Computed values

RPBE on rescaled r2SCAN geometries predicts that B bound to the Ti vacancy in tetragonal AlTi (P4/mmm) (4 Ti and 8 Al around the boron atom) (remark: not checked against measurements; run without spin, though r2SCAN would give the crystal moments) has a ZPE-uncorrected E_bind(B_i–vacancy) with attraction taken as positive of 0.13 eV.

r2SCAN predicts that B bound to the Ta vacancy in cubic TaC (Fm-3m) (B coordinated by 3 C) (remark: not checked against measurements) has a ZPE-uncorrected E_bind(B_i–vacancy) with attraction taken as positive of 3.18 eV and a ZPE-corrected binding energy of interstitial boron to the vacancy (positive for attraction) of 3.20 eV.

PBEsol on rescaled r2SCAN geometries gives B bound to the Co vacancy in cubic AlCo (Pm-3m) (8 Al and 6 Co around the boron atom) (remark: not checked against measurements; run without spin, though r2SCAN would give the crystal moments) a ZPE-uncorrected E_bind(B_i–vacancy) with attraction taken as positive of 1.34 eV and a vacancy trap binding energy for the boron interstitial (attraction positive, r2SCAN ZPVE included) of 1.43 eV.

RPBE on rescaled r2SCAN geometries predicts that B bound to the Ti vacancy in orthorhombic TiSi (Pnma) (B coordination: 3 Si + 6 Ti, off-lattice host Si) (remark: not checked against measurements) has a ZPE-uncorrected E_bind(B_i–vacancy) with attraction taken as positive of 1.12 eV and a vacancy trap binding energy for the boron interstitial (attraction positive, r2SCAN ZPVE included) of 1.14 eV.

PBEsol on rescaled r2SCAN geometries predicts that B bound to the Al vacancy in tetragonal Al2Cu (I4/mcm) (4 Al and 4 Cu around the boron atom) (remark: not checked against measurements) has a ZPE-uncorrected E_bind(B_i–vacancy) with attraction taken as positive of 0.60 eV and a vacancy trap binding energy for the boron interstitial (attraction positive, r2SCAN ZPVE included) of 0.62 eV.